compound  symmetry  method  density of states N(E) averaged over approximately EF ± 0.2 eV [states/eV per atom]
Ni₂Si₃  P-3m1  LAK  0.440
Hf₂ZrCAs  R3m  DFT-r2SCAN  0.470